1. Cd2SiO4 (Fddd), (001) surface, 8.9 Å film: HSE06 surface formation energy 0.9 J/m^2
2. ordered Ba0.75Ca0.25Te0.5Se0.5 (Cmmm, no. 65): PET-MAD-S 1.6 (machine-learned potential) formation energy from the elements -2.2 eV atom⁻¹
3. ScRh6Ga5 (Cmmm, no. 65), (010)-oriented surface, 19.2 Å thick layer: PBEsol calculated band gap 0.0 eV
4. CoNi2Pd4Sb (P4/mmm, no. 123): SOGGA11 magnetic moment per atom 0.5 μB per atom
5. nine-layer rhombohedral BaRuO3, magnesium replacing ruthenium (site 2 of 2), 1/6 substitution: PBEsol substitutional energy -3.0 eV
6. Ta4Ga2N (Pbam, no. 55), (100)-oriented surface, 10.8 Å thick layer: HSE12s calculated band gap 0.0 eV
7. Au2Ag3, (100) slab, thickness ~10 Å, Cu replacing the outermost Ag atoms: HSEsol (remark: doubtful) density of electronic states g(E) within roughly 0.2 eV on either side of the Fermi level 0.223 states/eV per atom
8. NbNO (I4_1md, no. 109): SevenNet-l3i5 (machine-learned potential) G_Hill 39.78 GPa, Young's modulus (Voigt–Reuss–Hill average) 111.2 GPa, elastic stiffness c11 381.8 GPa, elastic stiffness c12 125.8 GPa, elastic stiffness c13 133.8 GPa, elastic stiffness c33 188.4 GPa
9. HfZrCN (I-4m2, no. 119), (100)-oriented surface, 11.5 Å thick layer: r2SCAN surface formation energy 1.6 J/m^2
10. Al8C2S5O3 (P1, no. 1): PBEsol formation energy from the elements -1.3 eV atom⁻¹
11. Sr3HfAl2O9 (P-3m1), neutral Sr vacancy (site 1 of 2), 45-atom cell: HSE06 density of electronic states g(E) within roughly 0.4 eV on either side of the Fermi level 0.458 states/eV per atom
12. MgAg2Zn6 (C2/m, no. 12): HSE06 calculated band gap 0.0 eV